a-SiO₂ (4.1 OH/nm²), reaction OH* + PhCOOH → C7H5O2* + H2O (PhCOOH = benzoic acid), 1.45 nm² surface unit cell | r2SCAN+rVV10 (remark: one patch of a glass that a learned potential made; the slab has a lower form) | product-state length of the newly formed Si–O bond: 1.63 angstrom
gaseous AlCl(NH2)⁺, singlet, cation of: amidochloroaluminium | ωB97X-D3(BJ) | stockholder (Hirshfeld) charge on Al: 1.01 e | stockholder (Hirshfeld) charge on Cl: 0.00 e | Hirshfeld charge of the amido ligand: 0.00 e
abstraction reaction RuF₅ + H → RuF₄ + HF in the gas phase | transition-state theory with Eckart tunneling on PW6B95-D3(BJ)//ωB97X-D3(BJ) (remark: not checked against measurements; overstated, as the saddle lies below the reactants) | log₁₀[k∞(100 °C)/(cm³ molec⁻¹ s⁻¹)]: -8.7 | log₁₀[k∞(200 °C)/(cm³ molec⁻¹ s⁻¹)]: -8.7 | log₁₀[k∞(300 °C)/(cm³ molec⁻¹ s⁻¹)]: -8.7 | log₁₀[k∞(400 °C)/(cm³ molec⁻¹ s⁻¹)]: -8.9
zinc-blende cadmium sulfide (No. 216), C replacing Cd (CCd) | HSE06 | closest carbon–sulfur distance, charge state +2: 1.71 angstrom | displacement of C from the lattice site in charge state +2: 0.87 angstrom | closest carbon–sulfur distance, charge state +1: 1.78 angstrom | displacement of C from the lattice site in charge state +1: 0.72 angstrom | closest carbon–sulfur distance, charge state 0: 1.69 angstrom | displacement of C from the lattice site in charge state 0: 1.96 angstrom
F_O in a-InGaZnO₄ (cooling rate 3 K/ps), EF = EC, μ = ½E(F₂) and ½E(O₂), site with original d(O–Ga) = 1.82 Å, d(O–Zn) = 1.91 Å, d(O–In) = 2.07 Å | r2SCAN (remark: a learned potential made the glass; not checked against measurements; one site in one model; the ion has left its site, so it's more like an interstitial near a neutral vacancy; includes a lasting rearrangement of the glass) | charged-state formation energy (q = -1): 0.90 eV
clean amorphous HfO₂ surface, etch step SF4(g) → 2 F (each on 1 Hf) + SF2 (on 1 O) (SF4 breaking its S-F bond), surface unit cell of 1.19 nm² | r2SCAN+rVV10 (remark: one patch of a glass that a learned potential made) | ΔE_ZPE for the reaction, from isolated reactants to product: 0.00 eV
diamond cubic Si (Fd-3m), C on Si's site next to interstitial H, net spin 0 μB at charge +1 and 1 μB at charge 0 | r2SCAN (remark: other motions may carry the capture; one charge would lose its carrier to a band; such barriers missed their lab check, and real ones can be far lower) | Marcus barrier height for electron trapping at the defect with charge +1: 1.66 eV
adsorbed H atom on Cl-precovered Rh(111), Cl precoverage 6.0 × 10¹⁴ cm⁻², 1.01 nm² surface supercell | optB88-vdW//rev-vdW-DF2 (remark: the same calculation in rev-vdW-DF2 missed its lab check on clean surfaces) | energy of formation from H₂(g): -0.27 eV | shift in adsorption energy vs. the clean surface (positive if weaker): 0.19 eV